DFT results

When interstitial O in non-crystalline In-Ga oxide of metal ratio In:Ga = 1:5 (at the position where it settles into a peroxide moiety at charge 0, one O bridging Ga atoms at 1.97 and 2.01 Å, the other bridging Ga atoms at 1.92 and 2.02 Å) is calculated with HSE06 (relaxed in HSE06) (remark: a learned potential made the glass; not checked against measurements, and a related check on crystals missed; one site in one model; a lower form of another sort isn't counted), the charge-state transition level (-1/0) under the CBM is 0.71 eV. We ran HISS on N on O's site in amorphous Ga-Zn oxide (Ga:Zn = 1:2) (at an O site originally bonded to Ga at 1.77 Å, Zn at 1.90 Å, Zn at 1.96 Å) (remark: a learned potential made the glass; not checked against measurements, and a related check on crystals missed; one site in one model) and found that its charge-state transition level (-1/+1) under the CBM is 1.20 eV and its charge-state transition level (-1/+1) referenced to the VBM is 2.46 eV. When an indium-on-antimony substitution in orthorhombic Sb₂Se₃ in Pnma (Wyckoff 4c, CN = 5 (Se), d_avg = 2.84 Å) is calculated with DD-RSH-CAM (remark: a charge may not be stable; a lower state may be missing), the charge-state transition level (-2/0) under the CBM is 0.18 eV. We ran hybrid DFT (HSE06) on a substitutional nitrogen impurity (N_O) in an amorphous oxide of Ga and Zn in the atomic ratio 5:1 (3-fold O site, pre-defect bonds to Ga of 1.84/1.88/1.90 Å) (remark: a learned potential made the glass; not checked against measurements, and a related check on crystals missed; a single hole may be bound too weakly; one site in one model) and found that its charge-state transition level (0/+1) under the CBM is 1.97 eV, its charge-state transition level (-1/0) under the CBM is 1.42 eV, its charge-state transition level (0/+1) referenced to the VBM is 1.43 eV and its charge-state transition level (-1/0) referenced to the VBM is 1.97 eV. When oxygen interstitial (O_i) in a-In-Ga-Zn-O with In:Ga:Zn = 2:1:1 (site whose q = 0 relaxed structure is a peroxide, In–O distances 2.25 and 2.34 Å to one O and 2.23, 2.29 and 2.30 Å to its partner) is calculated with DFT (r2SCAN) (remark: a learned potential made the glass; not checked against measurements, and a related check on crystals missed; the RPA puts such levels lower in energy; one site in one model; includes a lasting rearrangement of the glass), the charge-state transition level (-2/0) under the CBM is 0.65 eV. We ran DD-PBE0 on a substitutional fluorine impurity (F_O) in an amorphous oxide of Ga and Zn in the atomic ratio 2:1 (at an O position whose bonds measured 1.84 and 1.88 Å to Ga and 1.96 Å to Zn before the defect was introduced) (remark: a learned potential made the glass; not checked against measurements; one site in one model; one of its charges may have a lower form; includes a lasting rearrangement of the glass) and found that its charge-state transition level (-1/+1) under the CBM is 0.04 eV. We ran HSE06 (relaxed in HSE06) on oxygen interstitial (O_i) in a-In-Ga-Zn-O with In:Ga:Zn = 2:1:3 (at a site where it rests at charge 0 as a peroxide ion, with O bonded to Zn at 1.98 Å, Zn at 2.06 Å, Zn at 2.07 Å, and O bonded to Zn at 1.92 Å, In at 2.20 Å) (remark: a learned potential made the glass; not checked against measurements, and a related check on crystals missed; one site in one model) and found that its charge-state transition level (-1/0) under the CBM is 0.46 eV, its charge-state transition level (-2/-1) under the CBM is 1.21 eV, its charge-state transition level (-2/0) referenced to the VBM is 1.46 eV, its charge-state transition level (-1/0) referenced to the VBM is 1.83 eV and its charge-state transition level (-2/-1) referenced to the VBM is 1.09 eV. When interstitial H in amorphous In-W oxide (In:W = 14:1) (156-atom sample no. 3) is calculated with HSE06 (relaxed in HSE06) (remark: a learned potential made the glass; not checked against measurements; the RPA puts such levels lower in energy), the (+1/-1) CTL below the CBM (minimum-energy site for each charge, hydridic H only at -1) is -1.21 eV and the EC − ε(+1/-1) with each charge state at its lowest-energy site is -0.93 eV. When an interstitial O2 molecule in amorphous In-Zn oxide (In:Zn = 1:5) (mean over sites beside voids) is calculated with DFT (r2SCAN) (remark: a learned potential made the glass; not checked against measurements, and a related check on crystals missed), the charge-state transition level (-2/0) under the CBM is 0.40 eV. When interstitial H in amorphous In-Sn oxide (In:Sn = 9:1) (153-atom sample no. 6) is calculated with DD-PBE0 (remark: a learned potential made the glass; not checked against measurements), the (+1/-1) CTL below the CBM (minimum-energy site for each charge, hydridic H only at -1) is -1.30 eV and the EC − ε(+1/-1) with each charge state at its lowest-energy site is -0.81 eV. We ran HSE06 (relaxed in HSE06) on interstitial O in non-crystalline Ga-Zn oxide of metal ratio Ga:Zn = 1:1 (at a site where it rests at charge 0 as a peroxide ion, with O bonded to Zn at 1.96 Å, Zn at 2.07 Å, and O bonded to Zn at 2.03 Å, Zn at 2.16 Å, Zn at 2.19 Å, Zn at 2.42 Å) (remark: a learned potential made the glass; not checked against measurements, and a related check on crystals missed; the RPA puts such levels lower in energy; one site in one model; may include the glass's own relaxation) and found that its charge-state transition level (-2/0) under the CBM is 1.60 eV. We ran DD-PBE0 on one F atom replacing one O atom in amorphous In-Ga-Zn oxide (In:Ga:Zn atomic ratio 1:1:2) (at an O position whose bonds measured 1.79 and 1.85 Å to Ga and 1.94 Å to Zn before the defect was introduced) (remark: a learned potential made the glass; not checked against measurements; one site in one model; one of its charges may have a lower form; it settled at another place or with other bonds) and found that its charge-state transition level (-1/+1) under the CBM is -0.41 eV. When one F atom replacing one O atom in amorphous In-Ga-Zn oxide (In:Ga:Zn atomic ratio 1:3:6) (former O site (originally 2 × Zn at 1.92/1.97 Å, 1 × Ga at 2.03 Å, 1 × In at 2.23 Å)) is calculated with DD-PBE0 (remark: a learned potential made the glass; not checked against measurements; one site in one model; one of its charges may have a lower form; the ion has left its site, so it's more like an interstitial near a neutral vacancy; a lower form of another sort isn't counted), the charge-state transition level (-1/+1) under the CBM is 0.02 eV. When titanium at an interstitial site in 2H-WS₂ in P6₃/mmc is calculated with hybrid DFT (HSE06) (remark: a lower state may be missing; a less sure level; may be too deep; less sure for a partly filled d or f shell; this method missed its lab check), the charge-state transition level (0/+1) under the CBM is 0.11 eV. When a fluorine-on-oxygen substitution in ferroelectric LiNbO₃ is calculated with hybrid DFT (HSE06) (remark: the host's gap is unsure; this method missed its lab check), the charge-state transition level (0/+1) under the CBM is 0.60 eV. When self-trapped holes (a peroxide at charge +2) in amorphous InGaZnO4 (cooled at 3 K/ps) (on atoms within a few Å of an O site at the top of the valence band, originally bonded to Ga at 1.86 Å, Zn at 2.01 Å, Ga at 2.08 Å, Zn at 2.16 Å) is calculated with hybrid DFT (HSE06) (remark: a learned potential made the glass; not checked against measurements, and a related check on crystals missed; one site in one model), the charge-state transition level (0/+2) under the CBM is 1.54 eV and the charge-state transition level (0/+2) referenced to the VBM is 1.02 eV. When nitrogen at an interstitial site in 2H-MoS₂ is calculated with hybrid DFT (HSE06) (remark: a lower state may be missing; this method missed its lab check), the charge-state transition level (-1/0) under the CBM is 0.67 eV. We ran hybrid DFT (HSE06) on O vacancy in amorphous In–Ga–O with a cation ratio In:Ga of 1:2 (sample mean) (remark: a learned potential made the glass; not checked against measurements; the RPA puts such levels lower in energy) and found that its EC − ε(+2/0) with each charge state at its lowest-energy site is -0.15 eV. When interstitial O in amorphous In-Ga oxide (In:Ga = 1:1) (at a site where it rests at charge 0 as a peroxide ion, with O bonded to Ga at 1.91 Å, In at 2.38 Å, and O bonded to In at 2.12 Å, In at 2.13 Å) is calculated with HISS (remark: a learned potential made the glass; not checked against measurements, and a related check on crystals missed; one site in one model), the charge-state transition level (-2/0) under the CBM is 1.07 eV and the charge-state transition level (-2/0) referenced to the VBM is 2.44 eV. We ran HSE06 (relaxed in HSE06) on interstitial H in non-crystalline In-Si oxide of metal ratio In:Si = 5:1 (sample mean) (remark: a learned potential made the glass; not checked against measurements; the RPA puts such levels lower in energy) and found that its (+1/-1) CTL below the CBM (minimum-energy site for each charge, hydridic H only at -1) is -0.97 eV. We ran DD-RSH-CAM on a tellurium-on-germanium substitution in tetragonal ordered Ge₀.₂₅Si₀.₇₅ in P4̄m2 (atomically ordered alloy) (remark: not converged with the cell's size; a less sure level; may be too deep; this method missed its lab check) and found that its charge-state transition level (0/+1) under the CBM is 0.03 eV. We ran DD-PBE0 on one Cl atom replacing one O atom in amorphous In-Ga-Zn oxide (In:Ga:Zn atomic ratio 2:3:1) (former O site (originally 2 × Ga at 1.88/2.02 Å, 1 × Zn at 2.12 Å, 1 × In at 2.22 Å)) (remark: a learned potential made the glass; not checked against measurements; one site in one model; one of its charges may have a lower form; includes a lasting rearrangement of the glass) and found that its charge-state transition level (-1/+1) under the CBM is -0.41 eV. We ran DD-PBE0 on oxygen interstitial (O_i) in a-In-Ga-Zn-O with In:Ga:Zn = 10:1:1 (at the position where it settles into a peroxide moiety at charge 0, one O bridging In atoms at 2.17 and 2.21 Å, the other bridging In atoms at 2.16 and 2.24 Å) (remark: a learned potential made the glass; not checked against measurements, and a related check on crystals missed; a single hole may be bound too weakly; one site in one model; includes a lasting rearrangement of the glass) and found that its charge-state transition level (-1/0) under the CBM is -0.04 eV and its charge-state transition level (-1/0) referenced to the VBM is 2.75 eV. We ran hybrid DFT (HSE06) on one N atom replacing one O atom in amorphous In-Ga-Zn oxide (In:Ga:Zn atomic ratio 1:1:4) (first shell of the O site before the defect is introduced: Ga at 1.83 Å, Zn at 1.98 Å, In at 2.05 Å) (remark: a learned potential made the glass; not checked against measurements, and a related check on crystals missed; a single hole may be bound too weakly; one site in one model; includes a lasting rearrangement of the glass) and found that its charge-state transition level (0/+1) under the CBM is 0.15 eV and its charge-state transition level (0/+1) referenced to the VBM is 2.12 eV.